Computed values

At the HSEsol level, β-MgH$_{2}$ (space group Pa$\bar{3}$, no. 205) shows a theoretical E$_{gap}$ of 3.49 eV.
According to r2SCAN, with independent particles, ScIr3B4 (space group P63/m) has an imaginary part of the film's refractive index at 193 nm of 2.13, a film RI at 193 nm of 2.07 and an absorber thickness for OD = 3 at λ = 193 nm of 49 nm.
At the DFT-PBEsol level, NdNi2Si2 (space group I4/mmm) shows a pressure derivative of the highest zone-centre vibrational frequency of 3.66 cm⁻¹ per GPa, a mode Grüneisen parameter of the highest-frequency zone-center phonon of 1.46, a pressure-induced shift rate of the highest-frequency Raman peak of 3.66 cm⁻¹ per GPa, a min. mode Gruneisen parameter at Γ (wavenumbers over 50 cm⁻¹) of 1.32, a B (hydrostatic compression) of 141 GPa and a frequency of the highest optical mode at q = 0 neglecting LO–TO splitting of 355 1/cm.
At the ensemble Monte Carlo (on r2SCAN's valleys corrected by HSE06) level, o-P$_{2}$O$_{5}$ (bands: hse06, direction: fastest, kelvin: 600, field: 100, length: 50) shows an electron v$_{d}$,max (600 K) of 1.55 10⁷ cm/s, an electric field to reach 90% of the maximum electron drift velocity at 600 K of 1100 kV/cm, an electric field at peak electron drift velocity at 600 K of 1700 kV/cm, a (v$_{peak}$ − v$_{d}$(2E_peak))/v$_{peak}$ for electrons at 600 K of 21 %, an electron drift velocity v$_{d}$ (E = 100 kV/cm, T = 600 K) of 0.23 10⁷ cm/s and an average electron energy at 100 kV/cm and 600 K of 0.083 eV.